{"compound": "amorphous Al2O3 with 7.2 OH per nm²", "system": "O atom (bonded to H and C; accepting an H bond from O, donating an H bond to O) of intact adsorbed tBuCOOH, coverage 0.90 per nm²", "method": "r2SCAN+rVV10", "remark": "one small patch, and a learned potential made the glass; the surface is metastable, as it has a lower form", "bond length d(O-H) [angstrom]": 1.03, "bond length d(O-C) [angstrom]": 1.31, "hydrogen-bond distance to the H of the donor O–H group [angstrom]": 2.19, "r(H···O) as hydrogen-bond donor [angstrom]": 1.52, "height h above the top non-H atom of the adsorbate-free slab [angstrom]": 0.0}
{"compound": "α-quartz SiO2(10-10) with 7.6 vicinal silanols per nm²", "system": "surface O atom (bonded to H and Si; accepting an H bond from O, donating an H bond to O; level with the surface's top heavy atom; one of 5 alike)", "method": "r2SCAN+rVV10", "bond length d(O-H) [angstrom]": 0.98, "bond length d(O-Si) [angstrom]": 1.61, "hydrogen-bond distance to the H of the donor O–H group [angstrom]": 2.21, "r(H···O) as hydrogen-bond donor [angstrom]": 1.74}
{"compound": "hydroxylated (-111) face of monoclinic-phase HfO₂ bearing 2.3 terminal and 2.3 bridging OH groups per square nanometer", "system": "O atom (in C7H12HfNO; bonded to H and Hf, and to Hf of the surface) of the adsorbed product of the step O-Hf(C5H5)(NMe2)2* + H2O → O-Hf(C5H5)(NMe2)(OH)* + HNMe2 (earlier: HfCp(NMe2)3 binds at O-H and loses NMe2 as HNMe2), surface concentration Γ = 0.76 nm⁻²", "method": "r2SCAN+rVV10", "remark": "the product may have lower forms", "bond length d(O-H) [angstrom]": 0.96, "bond length d(O-Hf) [angstrom]": 2.10, "oxygen–hafnium bond distance to the surface [angstrom]": 2.16, "height h above the top non-H atom of the adsorbate-free slab [angstrom]": 0.5}
{"compound": "ZrO₂(-111) (monoclinic, clean surface)", "system": "surface O atom (bonded to H and 2 Zr; 0.1 Å above the adsorbate-free surface's top heavy atom) beside reacted HCl (split into Cl (on Zr) and H (on O)), surface concentration Γ = 0.75 nm⁻²", "method": "r2SCAN+rVV10", "remark": "other products may be lower", "bond length d(O-H) [angstrom]": 0.96, "O-Zr bond length (min) [angstrom]": 2.17, "longest O–Zr bond length [angstrom]": 2.18}